Relaxed structures from a DFT study of Ir(CH2CHCHCH2)Cp adsorbed on Ir(211) precovered with 5.5 H per nm²

They can include metastable forms and reference structures, such as a clean host or a free molecule. Learned potentials proposed many of the starting structures, and made any amorphous part.

A slab (C9H21Ir121), relaxed in rev-vdW-DF2 with the first 60 atoms held:
151
Lattice="13.643 0 0 -2.7286 13.3674 0 0 0 27.5" pbc="T T F"
Ir 6.822 0 6
Ir -0.273 1.337 6
Ir 6.276 2.674 6
Ir -0.819 4.01 6
Ir 5.73 5.347 6
Ir -1.364 6.684 6
Ir 5.184 8.02 6
Ir -1.91 9.357 6
Ir 4.639 10.694 6
Ir -2.456 12.031 6
Ir 2.183 0.446 6.788
Ir 8.732 1.782 6.788
Ir 1.637 3.119 6.788
Ir 8.186 4.456 6.788
Ir 1.091 5.792 6.788
Ir 7.64 7.129 6.788
Ir 0.546 8.466 6.788
Ir 7.094 9.803 6.788
Ir 0 11.139 6.788
Ir 6.549 12.476 6.788
Ir 11.187 0.891 7.575
Ir 4.093 2.228 7.575
Ir 10.642 3.565 7.575
Ir 3.547 4.901 7.575
Ir 10.096 6.238 7.575
Ir 3.002 7.575 7.575
Ir 9.55 8.912 7.575
Ir 2.456 10.248 7.575
Ir 9.004 11.585 7.575
Ir 1.91 12.922 7.575
Ir 0 0 8.363
Ir 6.549 1.337 8.363
Ir -0.546 2.674 8.363
Ir 6.003 4.01 8.363
Ir -1.091 5.347 8.363
Ir 5.457 6.684 8.363
Ir -1.637 8.02 8.363
Ir 4.912 9.357 8.363
Ir -2.183 10.694 8.363
Ir 4.366 12.031 8.363
Ir 9.004 0.446 9.151
Ir 1.91 1.782 9.151
Ir 8.459 3.119 9.151
Ir 1.364 4.456 9.151
Ir 7.913 5.792 9.151
Ir 0.819 7.129 9.151
Ir 7.367 8.466 9.151
Ir 0.273 9.803 9.151
Ir 6.822 11.139 9.151
Ir -0.273 12.476 9.151
Ir 4.366 0.891 9.938
Ir 10.914 2.228 9.938
Ir 3.82 3.565 9.938
Ir 10.369 4.901 9.938
Ir 3.274 6.238 9.938
Ir 9.823 7.575 9.938
Ir 2.729 8.912 9.938
Ir 9.277 10.248 9.938
Ir 2.183 11.585 9.938
Ir 8.732 12.922 9.938
Ir 13.343 1.333 10.711
Ir 6.25 2.667 10.711
Ir 12.795 4.007 10.711
Ir 5.699 5.341 10.714
Ir 12.251 6.679 10.714
Ir 5.153 8.016 10.714
Ir 11.704 9.352 10.715
Ir 4.611 10.692 10.712
Ir 11.159 12.025 10.712
Ir 4.068 13.363 10.714
Ir 2.153 0.44 11.457
Ir 8.701 1.77 11.483
Ir 1.609 3.116 11.462
Ir 8.155 4.444 11.458
Ir 1.052 5.785 11.474
Ir 7.596 7.121 11.472
Ir 0.515 8.459 11.461
Ir 7.062 9.803 11.459
Ir -0.039 11.132 11.469
Ir 6.516 12.477 11.483
Ir 11.203 0.894 12.302
Ir 4.106 2.229 12.272
Ir 10.651 3.557 12.286
Ir 3.555 4.901 12.281
Ir 10.098 6.241 12.267
Ir 3.01 7.578 12.281
Ir 9.554 8.909 12.266
Ir 2.468 10.254 12.274
Ir 9.01 11.595 12.284
Ir 1.921 12.924 12.279
Ir 0 0.004 13.102
Ir 6.553 1.339 13.101
Ir 13.094 2.668 13.098
Ir 6.012 4.005 13.121
Ir 5.473 6.687 13.138
Ir -1.635 8.023 13.112
Ir 4.92 9.365 13.119
Ir 4.371 12.032 13.103
Ir -1.065 5.351 13.154
Ir -2.155 10.7 13.155
Ir 8.997 0.445 13.82
Ir 1.873 1.776 13.777
Ir 8.43 3.138 13.783
Ir 1.345 4.437 13.779
Ir 7.883 5.776 13.777
Ir 0.795 7.136 13.782
Ir 7.334 8.471 13.777
Ir 0.256 9.788 13.779
Ir 6.804 11.114 13.782
Ir -0.296 12.487 13.775
Ir 10.261 4.898 14.534
Ir 9.701 7.55 14.545
Ir 9.178 10.21 14.533
Ir 4.268 0.876 14.553
Ir 10.843 2.25 14.593
Ir 3.721 3.528 14.555
Ir 3.18 6.218 14.582
Ir 2.629 8.906 14.557
Ir 2.087 11.567 14.553
Ir 8.679 12.873 14.593
H 12.038 5.201 14.811
H 4.942 6.583 14.807
H 10.927 10.634 14.813
H 4.445 2.296 15.649
H 2.813 10.331 15.644
H 3.735 4.917 15.699
H 10.285 6.304 15.683
H 3.179 7.63 15.701
H 9.749 8.925 15.683
H 2.209 12.982 15.651
H 13.524 0.28 15.991
H 6.859 1.212 15.978
H 13.098 2.365 15.985
H 4.805 11.967 16.118
C 12.067 2.603 16.29
C 9.937 13.029 16.296
Ir 9.782 0.593 16.473
H 12 3.656 16.587
H 10.284 12.033 16.596
C 7.529 0.774 16.714
C 5.154 12.744 16.795
C 11.79 0.287 17.3
C 11.502 1.689 17.294
C 8.17 1.464 17.786
C 6.014 12.567 17.916
H 8.095 2.527 17.998
H 11.144 2.139 18.226
H 6.455 11.629 18.242
H 8.913 13.11 18.238
C 8.937 0.493 18.514
H 9.555 0.699 19.386

A slab (C9H21Ir121), relaxed in rev-vdW-DF2 with the first 60 atoms held:
151
Lattice="13.643 0 0 -2.7286 13.3674 0 0 0 27.5" pbc="T T F"
Ir 6.822 0 6
Ir -0.273 1.337 6
Ir 6.276 2.674 6
Ir -0.819 4.01 6
Ir 5.73 5.347 6
Ir -1.364 6.684 6
Ir 5.184 8.02 6
Ir -1.91 9.357 6
Ir 4.639 10.694 6
Ir -2.456 12.031 6
Ir 2.183 0.446 6.788
Ir 8.732 1.782 6.788
Ir 1.637 3.119 6.788
Ir 8.186 4.456 6.788
Ir 1.091 5.792 6.788
Ir 7.64 7.129 6.788
Ir 0.546 8.466 6.788
Ir 7.094 9.803 6.788
Ir 0 11.139 6.788
Ir 6.549 12.476 6.788
Ir 11.187 0.891 7.575
Ir 4.093 2.228 7.575
Ir 10.642 3.565 7.575
Ir 3.547 4.901 7.575
Ir 10.096 6.238 7.575
Ir 3.002 7.575 7.575
Ir 9.55 8.912 7.575
Ir 2.456 10.248 7.575
Ir 9.004 11.585 7.575
Ir 1.91 12.922 7.575
Ir 0 0 8.363
Ir 6.549 1.337 8.363
Ir -0.546 2.674 8.363
Ir 6.003 4.01 8.363
Ir -1.091 5.347 8.363
Ir 5.457 6.684 8.363
Ir -1.637 8.02 8.363
Ir 4.912 9.357 8.363
Ir -2.183 10.694 8.363
Ir 4.366 12.031 8.363
Ir 9.004 0.446 9.151
Ir 1.91 1.782 9.151
Ir 8.459 3.119 9.151
Ir 1.364 4.456 9.151
Ir 7.913 5.792 9.151
Ir 0.819 7.129 9.151
Ir 7.367 8.466 9.151
Ir 0.273 9.803 9.151
Ir 6.822 11.139 9.151
Ir -0.273 12.476 9.151
Ir 4.366 0.891 9.938
Ir 10.914 2.228 9.938
Ir 3.82 3.565 9.938
Ir 10.369 4.901 9.938
Ir 3.274 6.238 9.938
Ir 9.823 7.575 9.938
Ir 2.729 8.912 9.938
Ir 9.277 10.248 9.938
Ir 2.183 11.585 9.938
Ir 8.732 12.922 9.938
Ir 13.342 1.332 10.711
Ir 6.25 2.667 10.713
Ir 12.795 4.006 10.711
Ir 5.703 5.345 10.716
Ir 12.252 6.68 10.714
Ir 5.157 8.012 10.715
Ir 11.708 9.354 10.713
Ir 4.612 10.691 10.713
Ir 11.158 12.024 10.71
Ir 4.068 13.363 10.715
Ir 2.153 0.44 11.457
Ir 8.702 1.769 11.481
Ir 1.609 3.114 11.459
Ir 8.156 4.446 11.457
Ir 1.051 5.785 11.472
Ir 7.603 7.126 11.469
Ir 0.513 8.461 11.46
Ir 7.063 9.799 11.462
Ir -0.039 11.133 11.47
Ir 6.516 12.476 11.484
Ir 11.204 0.892 12.301
Ir 4.105 2.23 12.273
Ir 10.652 3.556 12.285
Ir 3.561 4.907 12.279
Ir 10.098 6.242 12.267
Ir 3.007 7.58 12.278
Ir 9.55 8.906 12.262
Ir 2.465 10.255 12.275
Ir 9.011 11.593 12.283
Ir 1.919 12.925 12.279
Ir -0.002 0.003 13.101
Ir 6.553 1.338 13.101
Ir 13.097 2.67 13.1
Ir 6.014 4.005 13.116
Ir -1.636 8.023 13.119
Ir 4.907 9.382 13.095
Ir 4.37 12.037 13.104
Ir -1.066 5.351 13.151
Ir 5.434 6.667 13.168
Ir -2.159 10.7 13.153
Ir 8.998 0.444 13.821
Ir 1.876 1.776 13.778
Ir 8.43 3.135 13.782
Ir 1.346 4.436 13.778
Ir 7.888 5.758 13.774
Ir 0.794 7.136 13.781
Ir 7.325 8.471 13.818
Ir 0.253 9.789 13.779
Ir 6.805 11.117 13.784
Ir -0.297 12.487 13.776
Ir 10.264 4.896 14.533
Ir 9.713 7.546 14.547
Ir 9.176 10.207 14.529
Ir 4.267 0.877 14.554
Ir 10.844 2.248 14.592
Ir 3.727 3.543 14.554
Ir 3.16 6.214 14.563
H 6.06 7.403 14.623
Ir 2.636 8.895 14.556
Ir 2.086 11.566 14.555
Ir 8.681 12.873 14.592
H 12.04 5.198 14.81
H 10.924 10.635 14.811
H 4.453 2.303 15.64
H 3.9 4.972 15.637
H 3.359 7.648 15.636
H 2.818 10.328 15.637
H 10.3 6.306 15.682
H 9.764 8.924 15.677
H 2.206 12.981 15.653
H 13.525 0.285 15.989
H 6.851 1.152 15.96
H 13.1 2.365 15.985
H 4.842 11.921 16.141
C 12.068 2.604 16.287
C 9.939 13.032 16.295
Ir 9.784 0.588 16.473
H 12.001 3.657 16.583
H 10.288 12.036 16.595
C 7.528 0.737 16.703
C 5.174 12.714 16.808
C 11.793 0.289 17.299
C 11.503 1.691 17.292
C 8.153 1.454 17.766
C 6.033 12.57 17.934
H 8.059 2.519 17.961
H 11.144 2.142 18.223
H 8.917 13.114 18.239
H 6.489 11.645 18.276
C 8.933 0.508 18.513
H 9.544 0.738 19.383

A slab (C9H21Ir121), relaxed in rev-vdW-DF2 with the first 60 atoms held:
151
Lattice="13.643 0 0 -2.7286 13.3674 0 0 0 27.5" pbc="T T F"
Ir 6.822 0 6
Ir -0.273 1.337 6
Ir 6.276 2.674 6
Ir -0.819 4.01 6
Ir 5.73 5.347 6
Ir -1.364 6.684 6
Ir 5.184 8.02 6
Ir -1.91 9.357 6
Ir 4.639 10.694 6
Ir -2.456 12.031 6
Ir 2.183 0.446 6.788
Ir 8.732 1.782 6.788
Ir 1.637 3.119 6.788
Ir 8.186 4.456 6.788
Ir 1.091 5.792 6.788
Ir 7.64 7.129 6.788
Ir 0.546 8.466 6.788
Ir 7.094 9.803 6.788
Ir 0 11.139 6.788
Ir 6.549 12.476 6.788
Ir 11.187 0.891 7.575
Ir 4.093 2.228 7.575
Ir 10.642 3.565 7.575
Ir 3.547 4.901 7.575
Ir 10.096 6.238 7.575
Ir 3.002 7.575 7.575
Ir 9.55 8.912 7.575
Ir 2.456 10.248 7.575
Ir 9.004 11.585 7.575
Ir 1.91 12.922 7.575
Ir 0 0 8.363
Ir 6.549 1.337 8.363
Ir -0.546 2.674 8.363
Ir 6.003 4.01 8.363
Ir -1.091 5.347 8.363
Ir 5.457 6.684 8.363
Ir -1.637 8.02 8.363
Ir 4.912 9.357 8.363
Ir -2.183 10.694 8.363
Ir 4.366 12.031 8.363
Ir 9.004 0.446 9.151
Ir 1.91 1.782 9.151
Ir 8.459 3.119 9.151
Ir 1.364 4.456 9.151
Ir 7.913 5.792 9.151
Ir 0.819 7.129 9.151
Ir 7.367 8.466 9.151
Ir 0.273 9.803 9.151
Ir 6.822 11.139 9.151
Ir -0.273 12.476 9.151
Ir 4.366 0.891 9.938
Ir 10.914 2.228 9.938
Ir 3.82 3.565 9.938
Ir 10.369 4.901 9.938
Ir 3.274 6.238 9.938
Ir 9.823 7.575 9.938
Ir 2.729 8.912 9.938
Ir 9.277 10.248 9.938
Ir 2.183 11.585 9.938
Ir 8.732 12.922 9.938
Ir 13.344 1.331 10.713
Ir 6.25 2.667 10.711
Ir 12.795 4.006 10.711
Ir 5.699 5.342 10.715
Ir 12.251 6.68 10.716
Ir 5.154 8.016 10.715
Ir 11.708 9.354 10.711
Ir 4.613 10.693 10.711
Ir 11.162 12.02 10.715
Ir 4.069 13.364 10.714
Ir 2.153 0.439 11.457
Ir 8.701 1.771 11.485
Ir 1.609 3.114 11.461
Ir 8.155 4.444 11.461
Ir 1.052 5.784 11.473
Ir 7.598 7.126 11.478
Ir 0.516 8.46 11.462
Ir 7.061 9.802 11.465
Ir -0.027 11.134 11.456
Ir 6.518 12.473 11.486
Ir 11.204 0.893 12.299
Ir 4.108 2.228 12.274
Ir 10.65 3.557 12.283
Ir 3.555 4.901 12.282
Ir 10.098 6.242 12.267
Ir 3.008 7.577 12.282
Ir 9.554 8.912 12.26
Ir 2.466 10.254 12.275
Ir 9.009 11.593 12.283
Ir 1.92 12.924 12.28
Ir 6.549 1.341 13.1
Ir 13.095 2.668 13.098
Ir 6.012 4.003 13.118
Ir 5.476 6.688 13.14
Ir -1.636 8.027 13.114
Ir 4.905 9.361 13.105
Ir -2.18 10.692 13.149
Ir 4.369 12.031 13.103
Ir 10.912 13.363 13.106
Ir -1.065 5.349 13.153
Ir 9.003 0.447 13.821
Ir 1.871 1.774 13.774
Ir 8.431 3.139 13.785
Ir 1.345 4.436 13.779
Ir 7.893 5.781 13.781
Ir 0.791 7.135 13.779
Ir 7.333 8.44 13.8
Ir 0.229 9.797 13.774
Ir 6.777 11.136 13.801
Ir -0.314 12.469 13.771
Ir 10.268 4.894 14.535
Ir 9.738 7.557 14.544
Ir 9.24 10.22 14.524
Ir 4.258 0.869 14.553
Ir 10.852 2.25 14.594
Ir 3.718 3.526 14.556
Ir 3.177 6.218 14.582
Ir 2.613 8.907 14.556
Ir 2.077 11.564 14.553
Ir 8.692 12.88 14.586
H 12.042 5.186 14.814
H 4.941 6.583 14.806
H 7.403 9.894 15.057
H 4.437 2.289 15.649
H 10.019 8.984 15.592
H 2.794 10.326 15.648
H 3.735 4.916 15.698
H 10.316 6.305 15.677
H 3.175 7.634 15.697
H 2.199 12.98 15.653
H 13.552 0.231 15.993
H 6.882 1.284 15.992
H 13.124 2.33 15.971
H 4.772 12.025 16.113
C 12.097 2.576 16.283
C 9.951 12.993 16.288
Ir 9.794 0.602 16.473
H 12.041 3.629 16.584
H 10.283 11.987 16.576
C 7.545 0.827 16.724
C 5.141 12.789 16.794
C 11.806 0.258 17.29
C 11.533 1.663 17.289
C 8.205 1.495 17.797
C 6.001 12.586 17.91
H 8.154 2.558 18.018
H 11.189 2.114 18.226
H 6.421 11.636 18.23
H 8.92 13.079 18.226
C 8.955 0.503 18.517
H 9.58 0.69 19.387

A slab (C9H21Ir121), relaxed in rev-vdW-DF2 with the first 60 atoms held:
151
Lattice="13.643 0 0 -2.7286 13.3674 0 0 0 27.5" pbc="T T F"
Ir 6.822 0 6
Ir -0.273 1.337 6
Ir 6.276 2.674 6
Ir -0.819 4.01 6
Ir 5.73 5.347 6
Ir -1.364 6.684 6
Ir 5.184 8.02 6
Ir -1.91 9.357 6
Ir 4.639 10.694 6
Ir -2.456 12.031 6
Ir 2.183 0.446 6.788
Ir 8.732 1.782 6.788
Ir 1.637 3.119 6.788
Ir 8.186 4.456 6.788
Ir 1.091 5.792 6.788
Ir 7.64 7.129 6.788
Ir 0.546 8.466 6.788
Ir 7.094 9.803 6.788
Ir 0 11.139 6.788
Ir 6.549 12.476 6.788
Ir 11.187 0.891 7.575
Ir 4.093 2.228 7.575
Ir 10.642 3.565 7.575
Ir 3.547 4.901 7.575
Ir 10.096 6.238 7.575
Ir 3.002 7.575 7.575
Ir 9.55 8.912 7.575
Ir 2.456 10.248 7.575
Ir 9.004 11.585 7.575
Ir 1.91 12.922 7.575
Ir 0 0 8.363
Ir 6.549 1.337 8.363
Ir -0.546 2.674 8.363
Ir 6.003 4.01 8.363
Ir -1.091 5.347 8.363
Ir 5.457 6.684 8.363
Ir -1.637 8.02 8.363
Ir 4.912 9.357 8.363
Ir -2.183 10.694 8.363
Ir 4.366 12.031 8.363
Ir 9.004 0.446 9.151
Ir 1.91 1.782 9.151
Ir 8.459 3.119 9.151
Ir 1.364 4.456 9.151
Ir 7.913 5.792 9.151
Ir 0.819 7.129 9.151
Ir 7.367 8.466 9.151
Ir 0.273 9.803 9.151
Ir 6.822 11.139 9.151
Ir -0.273 12.476 9.151
Ir 4.366 0.891 9.938
Ir 10.914 2.228 9.938
Ir 3.82 3.565 9.938
Ir 10.369 4.901 9.938
Ir 3.274 6.238 9.938
Ir 9.823 7.575 9.938
Ir 2.729 8.912 9.938
Ir 9.277 10.248 9.938
Ir 2.183 11.585 9.938
Ir 8.732 12.922 9.938
Ir 13.343 1.333 10.715
Ir 6.248 2.669 10.716
Ir 12.797 4.006 10.716
Ir 5.702 5.343 10.716
Ir 12.251 6.679 10.716
Ir 5.157 8.016 10.716
Ir 11.705 9.352 10.716
Ir 4.611 10.69 10.716
Ir 11.16 12.026 10.716
Ir 4.065 13.363 10.716
Ir 2.15 0.439 11.463
Ir 8.699 1.776 11.463
Ir 1.605 3.113 11.464
Ir 8.154 4.449 11.463
Ir 1.059 5.787 11.463
Ir 7.608 7.123 11.463
Ir 0.513 8.46 11.463
Ir 7.062 9.797 11.463
Ir -0.032 11.133 11.462
Ir 6.516 12.47 11.463
Ir 11.198 0.893 12.276
Ir 4.103 2.231 12.276
Ir 10.652 3.567 12.277
Ir 3.557 4.904 12.275
Ir 10.106 6.241 12.275
Ir 3.011 7.578 12.276
Ir 9.56 8.914 12.276
Ir 2.466 10.251 12.276
Ir 9.015 11.587 12.277
Ir 1.921 12.925 12.276
Ir 0.004 0.002 13.12
Ir 6.554 1.339 13.121
Ir -0.542 2.674 13.121
Ir 6.008 4.012 13.12
Ir -1.087 5.349 13.122
Ir 5.462 6.686 13.121
Ir -1.632 8.022 13.122
Ir 4.916 9.359 13.121
Ir -2.178 10.695 13.122
Ir 4.371 12.032 13.121
Ir 8.968 0.439 13.779
Ir 1.876 1.776 13.782
Ir 8.424 3.113 13.778
Ir 1.33 4.451 13.78
Ir 7.878 5.787 13.778
Ir 0.784 7.123 13.779
Ir 7.333 8.46 13.779
Ir 0.238 9.797 13.779
Ir 6.787 11.133 13.779
Ir -0.305 12.469 13.778
Ir 4.267 0.872 14.552
Ir 10.811 2.208 14.551
Ir 3.722 3.546 14.552
Ir 10.265 4.884 14.551
Ir 3.175 6.221 14.551
Ir 9.721 7.555 14.552
Ir 2.627 8.892 14.552
Ir 9.175 10.227 14.552
Ir 2.083 11.564 14.552
Ir 8.628 12.902 14.551
H 11.563 0.968 15.623
H 4.468 2.305 15.625
H 10.995 3.639 15.625
H 3.953 4.986 15.607
H 10.47 6.314 15.624
H 3.376 7.652 15.624
H 9.924 8.989 15.624
H 2.829 10.325 15.624
H 9.36 11.66 15.628
H 2.3 13.004 15.616
H -0.052 3.441 16.188
H -2.054 13.079 16.154
H 2.254 3.828 17.108
C -1.879 13.168 17.225
H 3.067 0.143 17.348
C 0.098 3.486 17.272
H 11.782 2.733 17.788
C 1.414 3.707 17.797
C 2.113 0.031 17.857
H 9.7 12.939 18.082
C 12.719 3.109 18.206
C 10.762 13.105 18.247
Ir 0.737 1.754 18.363
H 12.597 3.653 19.148
C 1.593 3.536 19.211
C 1.889 0.112 19.27
C -2.239 13.259 19.525
H 2.62 3.493 19.578
H 0.889 3.981 19.92
H 2.651 0.281 20.026
H 10.925 13.218 20.498

A slab (C9H21Ir121), relaxed in rev-vdW-DF2 with the first 60 atoms held:
151
Lattice="13.643 0 0 -2.7286 13.3674 0 0 0 27.5" pbc="T T F"
Ir 6.822 0 6
Ir -0.273 1.337 6
Ir 6.276 2.674 6
Ir -0.819 4.01 6
Ir 5.73 5.347 6
Ir -1.364 6.684 6
Ir 5.184 8.02 6
Ir -1.91 9.357 6
Ir 4.639 10.694 6
Ir -2.456 12.031 6
Ir 2.183 0.446 6.788
Ir 8.732 1.782 6.788
Ir 1.637 3.119 6.788
Ir 8.186 4.456 6.788
Ir 1.091 5.792 6.788
Ir 7.64 7.129 6.788
Ir 0.546 8.466 6.788
Ir 7.094 9.803 6.788
Ir 0 11.139 6.788
Ir 6.549 12.476 6.788
Ir 11.187 0.891 7.575
Ir 4.093 2.228 7.575
Ir 10.642 3.565 7.575
Ir 3.547 4.901 7.575
Ir 10.096 6.238 7.575
Ir 3.002 7.575 7.575
Ir 9.55 8.912 7.575
Ir 2.456 10.248 7.575
Ir 9.004 11.585 7.575
Ir 1.91 12.922 7.575
Ir 0 0 8.363
Ir 6.549 1.337 8.363
Ir -0.546 2.674 8.363
Ir 6.003 4.01 8.363
Ir -1.091 5.347 8.363
Ir 5.457 6.684 8.363
Ir -1.637 8.02 8.363
Ir 4.912 9.357 8.363
Ir -2.183 10.694 8.363
Ir 4.366 12.031 8.363
Ir 9.004 0.446 9.151
Ir 1.91 1.782 9.151
Ir 8.459 3.119 9.151
Ir 1.364 4.456 9.151
Ir 7.913 5.792 9.151
Ir 0.819 7.129 9.151
Ir 7.367 8.466 9.151
Ir 0.273 9.803 9.151
Ir 6.822 11.139 9.151
Ir -0.273 12.476 9.151
Ir 4.366 0.891 9.938
Ir 10.914 2.228 9.938
Ir 3.82 3.565 9.938
Ir 10.369 4.901 9.938
Ir 3.274 6.238 9.938
Ir 9.823 7.575 9.938
Ir 2.729 8.912 9.938
Ir 9.277 10.248 9.938
Ir 2.183 11.585 9.938
Ir 8.732 12.922 9.938
Ir 6.792 0 10.716
Ir 13.347 1.33 10.695
Ir 6.245 2.674 10.725
Ir 12.798 3.997 10.717
Ir 5.712 5.343 10.711
Ir 12.249 6.68 10.704
Ir 5.156 8.015 10.708
Ir 11.702 9.35 10.707
Ir 4.612 10.692 10.71
Ir 11.158 12.026 10.707
Ir 2.147 0.438 11.468
Ir 8.693 1.783 11.475
Ir 1.606 3.103 11.49
Ir 8.148 4.449 11.481
Ir 1.062 5.773 11.473
Ir 7.606 7.122 11.462
Ir 0.517 8.461 11.454
Ir 7.056 9.795 11.473
Ir -0.04 11.133 11.467
Ir 6.515 12.475 11.463
Ir 11.195 0.905 12.277
Ir 4.073 2.242 12.316
Ir 10.63 3.576 12.286
Ir 3.556 4.902 12.284
Ir 10.098 6.238 12.28
Ir 3.015 7.576 12.272
Ir 9.551 8.901 12.288
Ir 2.467 10.252 12.27
Ir 9.01 11.581 12.266
Ir 1.923 12.933 12.276
Ir -0.542 2.664 13.146
Ir -1.09 5.371 13.093
Ir 5.456 6.676 13.117
Ir -1.618 8.014 13.107
Ir 4.951 9.366 13.143
Ir -2.16 10.693 13.13
Ir 4.367 12.034 13.107
Ir 10.906 13.361 13.068
Ir 6.586 1.351 13.157
Ir 6.014 4.023 13.172
Ir 9.001 0.438 13.787
Ir 8.477 3.119 13.8
Ir 1.307 4.494 13.791
Ir 7.89 5.805 13.787
Ir 0.79 7.154 13.776
Ir 7.35 8.442 13.782
Ir 0.251 9.79 13.772
Ir 6.8 11.152 13.779
Ir -0.294 12.46 13.771
Ir 1.867 1.715 13.851
Ir 4.288 0.831 14.541
Ir 3.158 6.248 14.519
Ir 9.753 7.575 14.54
Ir 10.887 2.203 14.557
Ir 10.348 4.867 14.626
Ir 2.646 8.899 14.576
Ir 9.185 10.234 14.575
Ir 2.072 11.553 14.55
Ir 8.64 12.9 14.551
Ir 3.618 3.553 14.653
H 6 1.337 14.826
H 5.41 3.917 14.816
H 4.415 9.27 14.801
H 10.941 10.608 14.8
Ir -0.772 4.02 15.404
H 11.524 0.907 15.663
H 3.247 7.615 15.687
H 9.711 8.981 15.701
H 2.646 10.31 15.705
H 9.176 11.641 15.709
H 2.175 12.926 15.682
C 1.146 1.583 15.845
H 0.222 0.992 15.867
H 1.907 1.024 16.42
C 0.949 2.966 16.394
C 10.891 6.028 16.383
H -0.623 6.84 16.376
C 2.249 3.749 16.467
C 12.372 5.98 16.551
H 2.128 4.811 16.716
H 10.352 6.942 16.694
C 3.525 3.189 16.788
C 10.405 4.707 16.78
H 3.606 2.123 17.023
H 9.412 4.525 17.195
H 4.254 3.819 17.304
C 11.591 3.954 17.268
H 0.562 2.88 17.429
C -0.935 4.862 17.369
H 11.512 3.008 17.802
H -0.05 4.758 17.993

A slab (C9H21Ir121), relaxed in rev-vdW-DF2 with the first 60 atoms held:
151
Lattice="13.643 0 0 -2.7286 13.3674 0 0 0 27.5" pbc="T T F"
Ir 6.822 0 6
Ir -0.273 1.337 6
Ir 6.276 2.674 6
Ir -0.819 4.01 6
Ir 5.73 5.347 6
Ir -1.364 6.684 6
Ir 5.184 8.02 6
Ir -1.91 9.357 6
Ir 4.639 10.694 6
Ir -2.456 12.031 6
Ir 2.183 0.446 6.788
Ir 8.732 1.782 6.788
Ir 1.637 3.119 6.788
Ir 8.186 4.456 6.788
Ir 1.091 5.792 6.788
Ir 7.64 7.129 6.788
Ir 0.546 8.466 6.788
Ir 7.094 9.803 6.788
Ir 0 11.139 6.788
Ir 6.549 12.476 6.788
Ir 11.187 0.891 7.575
Ir 4.093 2.228 7.575
Ir 10.642 3.565 7.575
Ir 3.547 4.901 7.575
Ir 10.096 6.238 7.575
Ir 3.002 7.575 7.575
Ir 9.55 8.912 7.575
Ir 2.456 10.248 7.575
Ir 9.004 11.585 7.575
Ir 1.91 12.922 7.575
Ir 0 0 8.363
Ir 6.549 1.337 8.363
Ir -0.546 2.674 8.363
Ir 6.003 4.01 8.363
Ir -1.091 5.347 8.363
Ir 5.457 6.684 8.363
Ir -1.637 8.02 8.363
Ir 4.912 9.357 8.363
Ir -2.183 10.694 8.363
Ir 4.366 12.031 8.363
Ir 9.004 0.446 9.151
Ir 1.91 1.782 9.151
Ir 8.459 3.119 9.151
Ir 1.364 4.456 9.151
Ir 7.913 5.792 9.151
Ir 0.819 7.129 9.151
Ir 7.367 8.466 9.151
Ir 0.273 9.803 9.151
Ir 6.822 11.139 9.151
Ir -0.273 12.476 9.151
Ir 4.366 0.891 9.938
Ir 10.914 2.228 9.938
Ir 3.82 3.565 9.938
Ir 10.369 4.901 9.938
Ir 3.274 6.238 9.938
Ir 9.823 7.575 9.938
Ir 2.729 8.912 9.938
Ir 9.277 10.248 9.938
Ir 2.183 11.585 9.938
Ir 8.732 12.922 9.938
Ir 13.348 1.329 10.696
Ir 6.248 2.671 10.719
Ir 12.798 3.998 10.719
Ir 5.71 5.339 10.713
Ir 12.249 6.68 10.707
Ir 5.157 8.014 10.707
Ir 11.703 9.353 10.703
Ir 4.612 10.692 10.71
Ir 11.16 12.024 10.705
Ir 4.064 13.366 10.714
Ir 2.149 0.441 11.47
Ir 8.692 1.781 11.477
Ir 1.609 3.106 11.493
Ir 8.149 4.449 11.482
Ir 1.066 5.773 11.477
Ir 7.603 7.118 11.462
Ir 0.518 8.46 11.454
Ir 7.052 9.793 11.47
Ir -0.03 11.134 11.457
Ir 6.513 12.476 11.461
Ir 11.194 0.903 12.274
Ir 4.072 2.24 12.313
Ir 10.631 3.575 12.287
Ir 3.554 4.893 12.295
Ir 10.098 6.234 12.281
Ir 3.018 7.579 12.266
Ir 9.553 8.899 12.28
Ir 2.468 10.248 12.271
Ir 9.011 11.581 12.258
Ir 1.922 12.935 12.279
Ir -0.542 2.667 13.139
Ir -1.085 5.369 13.101
Ir 5.46 6.674 13.108
Ir -1.626 8.02 13.103
Ir 4.949 9.363 13.145
Ir 11.46 10.687 13.106
Ir 4.369 12.03 13.108
Ir 10.907 13.35 13.064
Ir 6.584 1.347 13.15
Ir 6.024 4.014 13.156
Ir 9.004 0.436 13.788
Ir 1.859 1.713 13.845
Ir 8.482 3.115 13.802
Ir 1.307 4.49 13.797
Ir 7.897 5.803 13.79
Ir 0.778 7.16 13.772
Ir 7.357 8.444 13.782
Ir 0.226 9.795 13.768
Ir 6.806 11.149 13.778
Ir -0.312 12.44 13.767
Ir 4.278 0.826 14.544
Ir 3.16 6.271 14.533
Ir 9.762 7.591 14.536
Ir 9.189 10.234 14.544
Ir 2.059 11.551 14.544
Ir 8.654 12.885 14.547
Ir 10.889 2.196 14.555
Ir 10.355 4.869 14.632
Ir 2.631 8.902 14.574
Ir 3.632 3.544 14.727
H 5.998 1.309 14.817
H 5.467 3.73 14.787
H 4.403 9.269 14.8
Ir -0.772 3.996 15.405
H 4.041 5.128 15.521
H 9.974 9.053 15.601
H 9.41 11.66 15.621
H 11.515 0.901 15.657
H 3.242 7.611 15.703
H 2.624 10.307 15.701
H 2.175 12.919 15.674
H 0.127 0.928 15.783
C 1.068 1.491 15.805
H 1.795 0.885 16.374
C 0.902 2.859 16.392
C 10.912 6.009 16.398
H -0.597 6.807 16.394
C 2.228 3.576 16.519
C 12.392 5.951 16.567
H 10.377 6.927 16.7
C 3.472 2.926 16.809
H 2.156 4.62 16.844
C 10.416 4.692 16.79
H 3.492 1.841 16.95
H 9.422 4.513 17.203
C 11.598 3.926 17.268
H 0.488 2.762 17.417
H 4.219 3.46 17.401
C -0.921 4.825 17.376
H 11.512 2.977 17.795
H -0.034 4.708 17.994
